Calculated properties

When CoCp(CO)2 adsorbed on bare hexagonal La2O3(0001) (coverage 0.83 per nm², intact) is calculated with r²SCAN+rVV10, the d<sub>min</sub>(Co_ads-La_surf) is 3.22 Å, the d<sub>min</sub>(O_ads-La_surf) is 2.50 Å, the d<sub>min</sub>(C_ads-O_surf) is 1.37 Å, the largest change in cobalt-carbon bond length on adsorption is 0.139 Å, the largest change in carbon-oxygen bond length on adsorption is 0.107 Å and the largest C-C bond length change upon adsorption is -0.029 Å.